Calculated properties

Cu2P, film with its surfaces parallel to the (111) planes, about 12 Å thick
functional: HISS+SOC
density of electronic states g(E) within roughly 0.2 eV on either side of the Fermi level: 0.317 states/eV per atom

RuIr3 (P63/mmc), (10-10) face, 9.4 Å film
functional: HSE06
density of electronic states g(E) within roughly 0.2 eV on either side of the Fermi level: 1.001 states/eV per atom

CdHgS2 (P3m1), Cl substitutional on S (next to 4 Cd), 1 in 16
functional: r2SCAN
lattice parameter a: 4.207 Å
lattice constant c: 13.69 Å
doped-site bond distance d_avg, averaged over the 4 nearest neighbours: 2.786 Å
relative change in volume per atom: 1.964 %

Zr2MnRh (P4/mmm), (110) surface, 11.3 Å film
functional: HISS
remark: doubtful
work function: 3.99 eV